First-principles data

Calculations on Mn2FeAl (#99) with DFT (r2SCAN) yield an average iron spin moment with its induced spin polarisation included of 2.63 Bohr magnetons. With r²SCAN+rVV10, we obtain for Ba2SrBi2 (#164) an in-plane (ab) electron effective mass of 0.38 m₀ and an electron effective mass me* along the c direction of 0.36 m₀.